[r2SCAN+rVV10] B4AsP3 in P3m1: formation energy from the elements = -0.37 eV/atom